Crystal & Case & Theory & Remark & Result \\
\hline
single-silanol-terminated (101) surface of α-cristobalite SiO₂ with a hydroxyl density of 4.9 nm⁻² & etch step (*O)3Si(OH) + H2O(g) + NH3(g) → (*O)2Si(OH)2 + *OH + NH3(g) (H2O breaking the Si-O back bond, with NH3 as the proton's relay), computational cell spanning 1.63 nm² in the surface plane & rev-vdW-DF2//r²SCAN+rVV10 & r2SCAN+rVV10 missed its lab check on barriers & activation barrier (from the adsorbed state) 1.04 eV; transition-state energy (relative to the separated reactants) -0.22 eV; reverse barrier (from the adsorbed products) 0.20 eV \\
In₀.₅Ga₀.₅P (110) surface, otherwise clean & reaction H* + H* → H2(g) (recombinative desorption) at two bonded surface atoms (Ga-H and P-H), cell cross-section 1.36 nm² parallel to the surface & r²SCAN+rVV10 & this method missed its lab check on barriers; a higher saddle may lie on the way; one random arrangement of the alloy & activation barrier 1.61 eV; reverse barrier (from the adsorbed products) 1.30 eV \\